Calculated properties

BaYAgSTeSe (Cmc21, #36) was studied in DFT-HSE06, where its calculated E_gap equals 1.70 eV.

Within DFT-r2SCAN, La3YS6 (P3m1, #156) (-1.5% biaxial strain parallel to (11-20)) is found to have a length of lattice vector a of 4.555 Å, a c of 14.10 Å, a ρ of 4.504 g cm⁻³, a ⟨dNN⟩ of 2.816 Å, a minimum distance from S to its nearest neighbors of 2.704 Å and a maximum first-shell bond length around sulfur of 3.700 Å.